Simulation summary

According to r²SCAN+U, Li4MnCr3O8 (C2/m) has an energy separation to the next valence band of the same spin of 0.42 eV.
At the DFT-r2SCAN level, Pd₃NiSr₂As₄ (P4̄m2) shows an As 4p orbital occupancy per atom of 3.9 and a centroid of the occupied As 4p PDOS (EF = 0) of -3.61 eV.
At the DFT-r2SCAN level, CrRaN₃ (P2₁/m) shows a Cr 3d orbital occupancy per atom of 4.5, a centroid of the occupied Cr 3d PDOS (EF = 0) of -3.41 eV, a N 2p orbital occupancy per atom of 3.7 and a centroid of the occupied N 2p PDOS (EF = 0) of -5.04 eV.
At the DFT-r2SCAN level, In₂Cu₂TeS₃ (C2) shows a single-crystal elastic constant C44 of 35.2 GPa, a single-crystal elastic constant C55 of 23.0 GPa, a single-crystal elastic constant C66 of 35.8 GPa, a single-crystal elastic constant C15 of -9.7 GPa, a single-crystal elastic constant C25 of 0.8 GPa and a single-crystal elastic constant C35 of 11.4 GPa.
At the DFT-r2SCAN level, ZnBaOSe (P3m1) shows a volume per atom of 22.9 Å3/atom.
At the r²SCAN+rVV10 level, Ta₂TiIn₂Se₆ (C2/m) shows a ΔEf of -0.82 eV per atom.
According to DFT-HSE06, CrMgTlF₆ (Ima2) has a theoretical minimum direct energy gap of 5.45 eV and a theoretical band gap in the presence of spin-orbit coupling of 5.41 eV.
According to DFT-r2SCAN, OsRaF₆ (R3̄m) has a local magnetic moment on Os of 1.03 μB and a local magnetic moment on F of 0.06 μB.
At the DFT-r2SCAN level, CaY2HfN4 (P2/m) shows a Ca-site Vzz of -1.42 ×10²¹ V/m², a calcium electric field gradient (EFG) asymmetry parameter of 0.44, a size of the Ca NMR quadrupolar coupling CQ of 1.40 MHz, a maximum calcium nuclear quadrupole resonance (NQR) frequency of 0.293 MHz, a Hf-site Vzz of -17.5 ×10²¹ V/m² and a hafnium electric field gradient (EFG) asymmetry parameter of 0.27.
According to r²SCAN+U, CoRa₂B₆O₁₂ (R3̄) has a volume per atom of 11.9 Å3/atom.
According to DFT-r2SCAN, Cr₃Sr₂As₂O₂ (I4/mmm) has an O 2p orbital occupancy per atom of 5.2 and a centroid of the occupied O 2p PDOS (EF = 0) of -4.31 eV.
At the DFT-r2SCAN level, NiCo₃Y₄ (Pmm2) shows a bulk modulus B of 70 GPa.
According to r²SCAN+U, FeK₂O₃ (C2/c) has a volume per atom of 15.3 Å3/atom.
According to DFT-r2SCAN, Zr2NbIn (P4/mmm) has an In 5p orbital occupancy per atom of 2.3 and a centroid of the occupied In 5p PDOS (EF = 0) of -2.17 eV.
According to r²SCAN+rVV10, LuO₂H₂Cl (P2₁/m) has a size of the Cl NMR quadrupolar coupling CQ of 10.9 MHz and a maximum chlorine nuclear quadrupole resonance (NQR) frequency of 5.66 MHz.
At the DFT-r2SCAN level, TiMg₂Y₃S₈ (R3̄m) shows an energy above hull (E_hull) of 47 meV/atom, an energy of cohesion of 5.17 eV per atom and a density of 3.13 g/cm³.
At the DFT-r2SCAN level, GaSc₂S (Cmcm) shows a single-crystal elastic constant C11 of 139 GPa, a single-crystal elastic constant C12 of 47.2 GPa, a single-crystal elastic constant C13 of 77.9 GPa, a single-crystal elastic constant C22 of 233 GPa, a single-crystal elastic constant C23 of 36.7 GPa and a single-crystal elastic constant C33 of 154 GPa.
At the r²SCAN+rVV10 level, WO₉Se₃ (Cc) shows an effective electron mass at 11° to the ab-plane normal of 1.2 m₀, an electron effective mass along a direction 11° from [100] of 4.5 m₀ and an electron effective mass along b of 4.9 m₀.
According to r²SCAN+rVV10, C₁₄H₁₈N₂O₅ (P1̄) has a hole effective mass mh* at 7° from [100] of 12 m₀.
According to DFT-r2SCAN, SnNi₅ (Cmmm) has a single-crystal elastic constant C11 of 265 GPa, a single-crystal elastic constant C12 of 153 GPa, a single-crystal elastic constant C13 of 150 GPa, a single-crystal elastic constant C22 of 242 GPa, a single-crystal elastic constant C23 of 162 GPa and a single-crystal elastic constant C33 of 257 GPa.
At the r²SCAN+rVV10 level, Ni₂BiTe₂ (R3̄m) shows a ħω_p of 5.64 eV, an rms electron group velocity at EF of 6.19 ×10⁵ m/s, an electrical resistivity times electron MFP of 10.0 ×10⁻¹⁶ Ω m², a smallest intraband plasma frequency of 4.30 eV, a maximum plasma frequency of 6.20 eV and a figure of merit ρλ along the optimal transport axis of 8.51 ×10⁻¹⁶ Ω m².
At the DFT-r2SCAN level, PbNaF₃ (R3c) shows an average volume of sodium atoms by Bader partitioning of 7.9 Å³, an average volume of lead atoms by Bader partitioning of 23.3 Å³ and an average volume of fluorine atoms by Bader partitioning of 15.9 Å³.
According to r²SCAN+SOC, C₁₃H₁₀Br₂FNO (P1̄) has a SOC-induced valence-band spin splitting of 0.00 meV, an α (VB spin splitting) of 0.00 eV Å, a spin-splitting energy ΔE (CB) of 0.00 meV and a spin-splitting coefficient α for conduction electrons of 0.00 eV Å.
According to DFT-r2SCAN, Ti4Pd5Cu (P4/mmm) has a Ti 3d orbital occupancy per atom of 2.8, a centroid of the occupied Ti 3d PDOS (EF = 0) of -2.19 eV, a Pd 4d orbital occupancy per atom of 9.2, a centroid of the occupied Pd 4d PDOS (EF = 0) of -3.94 eV, a Cu 3d orbital occupancy per atom of 9.8 and a centroid of the occupied Cu 3d PDOS (EF = 0) of -2.74 eV.
At the r²SCAN+U+rVV10 shifted to the HSE06 gap level, CoNaCsCl₄ (P2₁/m) shows a RI (long-wavelength limit) of 1.65, a high-frequency dielectric constant ε∞ of 2.72, a refractive index at a wavelength of 589 nm of 1.67, a double refraction at long wavelengths of 0.018, a Δn at 589 nm of 0.019 and a Vd of 42.
At the DFT-r2SCAN level, Fe₄NdB₄ (P4₂/n) shows a density of states at the Fermi level of 0.42 per eV per atom.
At the DFT-r2SCAN level, ZnGaSn2 (R3m) shows an interband part of Im ε(ω) at a photon energy of 0.5 eV of 68, an interband part of Im ε(ω) at a photon energy of 0.75 eV of 107, an interband part of Im ε(ω) at a photon energy of 1 eV of 109, an interband part of Im ε(ω) at a photon energy of 1.25 eV of 65, an interband part of Im ε(ω) at a photon energy of 1.5 eV of 34 and an interband part of Im ε(ω) at a photon energy of 2 eV of 19.
According to DFT-r2SCAN, InAg₃Sc₄ (R3̄m) (remark: metallic, and in good metals electrons carry most of the heat) has a bulk modulus divided by modulus of rigidity of 2.61, a longitudinal wave velocity of 4.53 km s⁻¹, a shear wave velocity of 2.28 km s⁻¹, an average elastic wave velocity vm of 2.56 km s⁻¹, a Debye temperature TD of 278 K and a minimum lattice contribution to the thermal conductivity of 0.67 W m-1 K-1.
At the r²SCAN+rVV10 level, Sn₃Sb (P4/mmm) shows a hyperbolic window width of 0.00 eV and an absorptive part ε2 of the interband dielectric function averaged from 800 to 2500 nm of 64.
According to DFT-r2SCAN, PtRh₈Cr₂ (C2/m) has a magnetic moment of 0.00 Bohr magnetons per atom.
According to r²SCAN+rVV10, the Mössbauer hyperfine parameters of 155Gd in GdKCl₄ (P1̄) has a Gd isomer shift relative to the SmPd₃ source of 0.57 mm/s, a Gd Mössbauer quadrupole coupling constant e²qQ of -4.32 mm/s, a Gd-site Vzz of -9.81 ×10²¹ V/m² and a gadolinium electric field gradient (EFG) asymmetry parameter of 0.79.
According to DFT-r2SCAN, Ca₂Ga₂SiO₈H₂ (I4̄2m) has a bulk modulus divided by modulus of rigidity of 2.19, a longitudinal wave velocity of 6.61 km s⁻¹, a shear wave velocity of 3.52 km s⁻¹, an average elastic wave velocity vm of 3.93 km s⁻¹, a Debye temperature TD of 513 K and a minimum lattice contribution to the thermal conductivity of 1.5 W m-1 K-1.